Computed values

otherwise H-covered Si(111), reaction NH3(g) → NH2* + H* (dissociative adsorption) at two neighbouring top atoms (bare Si and bare Si), 1.15 nm² cell by HSE06-D3(BJ)//r²SCAN+rVV10 (remark: not checked against measurements) => adsorption energy of the reactant before it reacts (negative values mean binding) -1.46 eV, energy of the product relative to the separated reactants -2.49 eV
α-cristobalite SiO₂ cut along the (101) plane and hydroxylated to 4.9 Q³ Si–OH groups per nm², etch step (*O)3SiBr + HCl(g) → (*O)3SiCl + HBr(g) (HCl replacing Br), supercell cross-section 1.63 nm² by HSE06-D3(BJ)//r²SCAN+rVV10 with a CCSD(T) cluster correction (remark: not checked against measurements) => ΔE_ads prior to reaction (< 0 when bound) -0.46 eV, E_rxn (non-interacting products minus non-interacting reactants) -0.03 eV, E(adsorbed products) − E(separated reactants) -0.34 eV, energy required to desorb the volatile reaction product 0.31 eV
hydroxylated m-HfO₂(-111) (2.3 terminal OH nm⁻², 2.3 bridging OH nm⁻²), reaction O-H* + SiMe2(NMe2)2 → O-SiMe2(NMe2)* + HNMe2 (first ligand exchange), periodic surface cell, 1.31 nm² by rev-vdW-DF2//r²SCAN+rVV10 (remark: not checked against measurements) => adsorption energy of the reactant before it reacts (negative values mean binding) -1.10 eV, reaction energy at the most stable site found, from separated reactants to separated products -1.49 eV
Si₀.₅Ge₀.₅(001) 2×1 surface with spectator H adatoms away from the reaction site, its in-plane lattice fixed to that of Si (−2.0% strain), reaction SiHCl3(g) → SiHCl2* + Cl* (dissociative adsorption) at the two atoms of one dimer (bare Ge and bare Ge), periodic surface cell, 2.36 nm² by rev-vdW-DF2//r²SCAN+rVV10 (remark: not checked against measurements; one random arrangement of the alloy) => adsorption energy of the reactant before it reacts (negative values mean binding) -0.42 eV, energy of the product relative to the separated reactants -1.34 eV
Ge(100)-2×1 with the dangling bond of every dimer atom saturated by one H, etch step (*Ge)2(*GeH)GeH + HF(g) → (*Ge)2(*GeH)GeF + H2(g) (HF replacing H), supercell cross-section 1.28 nm² by rev-vdW-DF2//r²SCAN+rVV10 (remark: not checked against measurements) => ΔE_ads prior to reaction (< 0 when bound) -0.20 eV, E_rxn (non-interacting products minus non-interacting reactants) -0.40 eV, E(adsorbed products) − E(separated reactants) -0.47 eV, energy required to desorb the volatile reaction product 0.07 eV
β-Si₃N₄(0001) with surface group densities of 6.0 nm⁻² for NH₂ and 6.0 nm⁻² for NH, etch step (*N)2(*NH)SiBr + HF(g) → (*N)2(*NH)SiF + HBr(g) (HF replacing Br), supercell cross-section 1.50 nm² by rev-vdW-DF2//r²SCAN+rVV10 (remark: not checked against measurements) => ΔE_ads prior to reaction (< 0 when bound) -0.70 eV, E_rxn (non-interacting products minus non-interacting reactants) -0.52 eV, E(adsorbed products) − E(separated reactants) -0.85 eV, energy required to desorb the volatile reaction product 0.33 eV
bare amorphous Al2O3, ligand transfer O* + Hhfac → O-H* + hfac*, which hands hfac to a top Al atom (originally bonded to 3 O), 1.11 nm² cell by HSE06-D3(BJ)//r²SCAN+rVV10 (remark: not checked against measurements; one patch of a glass that a learned potential made) => ΔE_ads before reaction (negative if bound) -1.31 eV, E(product) − E(separated reactants) -2.76 eV, reaction energy (from the separated reactants to the product, in the surface's lowest form found) -2.91 eV